Q: What does r2SCAN meta-GGA give for Cu$_{2}$CaO$_{4}$ (space group #88) (remark: without LO-TO splitting)?
A: The highest optical phonon frequency at Γ is 688 cm^-1.

Q: What does HSE06 hybrid DFT give for BaPt2As (space group I-42d) (-2% uniaxial strain along [110]) (remark: doubtful)?
A: The electronic density of states near the Fermi level (within about 0.2 eV) is 0.207 states/eV per atom.

Q: What does r2SCAN meta-GGA give for GaIn$_{5}$As$_{3}$PSb$_{2}$ (space group #1)?
A: The volume per atom is 29.0 Å^3/atom.

Task: estimate the r2SCAN meta-GGA result for ZnMg$_{4}$S$_{4}$Se (space group #160) (remark: without LO-TO splitting).
Answer: highest optical phonon frequency at Γ 406 cm^-1

Q: What does r2SCAN meta-GGA give for SrCsCO$_{3}$F (space group #187) (-0.75% biaxial strain in the (11-20) plane) (remark: without LO-TO splitting)?
A: The highest optical phonon frequency at Γ is 1453 cm^-1.

Q: What does HSE06 hybrid DFT give for Ca2Co3Cu (space group R-3m)?
A: The electronic density of states near the Fermi level (within about 0.2 eV) is 0.241 states/eV per atom, the degree of spin polarisation around E$_{F}$ is 22.36 % and the maximum site-projected spin moment is 1.904 μ_B.

Task: estimate the PET-OMAD-S (machine-learned potential) result for Zn$_{4}$CaSe$_{5}$ (space group #119).
Answer: volume per atom 24.4 Å^3/atom

Q: What does HSE12s give for PdCoIn2 (space group Fm-3m)?
A: The calculated VBM–CBM gap is 0.00 eV.

Task: estimate the BEEF-vdW result for La$_{6}$P$_{2}$SeS$_{3}$ (space group #5) (remark: doubtful: it includes the strain energy of another functional's geometry).
Answer: E$_{form}$ -2.03 eV/atom

Task: estimate the HSE06 hybrid DFT result for Li2RaSiS4 (space group I-42m).
Answer: calculated VBM–CBM gap 3.85 eV

Q: What does B3LYP give for Zn$_{3}$Mg$_{3}$SeTe$_{5}$ (space group #156)?
A: The calculated lowest direct bandgap is 1.898 eV.

Task: estimate the r2SCAN meta-GGA result for SrHgSn (space group P63mc).
Answer: lowest zone-center optical phonon frequency (negative if imaginary) 45.57 cm^-1

Task: estimate the r²SCAN+D3(BJ) result for TiNBr (space group R-3m) (-3% uniaxial strain along [11-20]).
Answer: lowest zone-center optical phonon frequency (negative if imaginary) 81.51 cm^-1

Task: estimate the DFT (PBEsol) result for ordered SnSe$_{0.5}$Te$_{0.5}$ (space group #166) (on the lattice of Pb2SeTe).
Answer: lowest zone-center optical phonon frequency (negative if imaginary) -54.09 cm^-1

Q: What does r²SCAN+D3(BJ) give for ZnN$_{6}$ (space group #14) (+2% biaxial strain in the (001) plane)?
A: The strain energy per atom is 1.420 meV atom⁻¹ and the ⟨σ$_{∥}$⟩ (tension positive) is 0.837 GPa.

Q: What does HSE06 hybrid DFT give for AuLaSe$_{2}$ (space group #58) (-3% biaxial strain in the (010) plane) (remark: without LO-TO splitting)?
A: The highest optical phonon frequency at Γ is 232 cm^-1.